DFT results

compound & symmetry & system & method & cleavage energy [J/m^2] \\
\hline
TlAu3O6 & #12 & two-dimensional crystal, 1-layer-thick film & SevenNet-0+D3(BJ) (machine-learned potential) & 0.63 \\